DFT results

With rev-vdW-DF2//r2SCAN+rVV10, we obtain for adsorption system of I2 on hydroxylated Al2O3(0001) (α phase), 15.3 bridging OH nm^-2 (molecularly adsorbed at 0.73 per nm²) (remark: not checked against measurements) an adsorption energy, negative when adsorption is favourable of -0.76 eV.

With r2SCAN+rVV10, we obtain for HfCl4 adsorbed on amorphous SiO2 with 4.1 F per nm² (coverage 0.69 per nm², intact) (remark: not checked against measurements; one small patch, and a learned potential made the glass; the surface is metastable, as it has a lower form) an adsorption energy, negative when adsorption is favourable of -0.62 eV.

With rev-vdW-DF2//r2SCAN+rVV10, we obtain for SiH4 adsorbed on bare β-Si3N4(10-10) (coverage 0.76 per nm², intact) (remark: not checked against measurements; at best metastable, as a reacted form is lower in r2SCAN+rVV10) an adsorption energy, negative when adsorption is favourable of -0.60 eV.

With RPBE-D3//r2SCAN+rVV10, we obtain for H2S on Si(100)-(2×1) where every dimer carries one NH2 on one atom and one H on the other, the NH2 always on the same side of the row (molecularly adsorbed at 0.85 per nm²) (remark: not checked against measurements) an adsorption energy, negative when adsorption is favourable of -0.35 eV.

With rev-vdW-DF2//r2SCAN+rVV10, we obtain for SiH2(NEt2)2 adsorbed on hydroxylated monoclinic HfO2(-111), with 2.3 terminal OH, 2.3 bridging OH and 2.3 H2O per nm² (molecularly adsorbed at 0.57 per nm²) (remark: not checked against measurements) an adsorption energy, negative when adsorption is favourable of -0.87 eV.

With r2SCAN+rVV10, we obtain for BH3 adsorbed on bare anatase TiO2(101) (coverage 0.86 per nm², intact) (remark: not checked against measurements; counts from the monomer, though the vapour can be largely dimers) an adsorption energy, negative when adsorption is favourable of -1.58 eV.

Calculations on Al(CH3)2Cl/Mo(110) with rev-vdW-DF2 (remark: this method missed its lab check; some starts fell apart, so it may be short-lived) yield a surface binding energy of the adsorbate, E_b (negative if bound) of -2.02 eV and a formation energy taking Al(s), CH4(g), HCl(g) and H2(g) as the reference states of -1.87 eV.

With ωB97M-V//r2SCAN+rVV10, we obtain for SiF4 adsorbed on hydroxylated monoclinic ZrO2(-111), with 4.5 bridging OH per nm² (coverage 0.75 per nm², intact) (remark: not checked against measurements; a bond of the surface opens) an adsorption energy, negative when adsorption is favourable of -2.54 eV.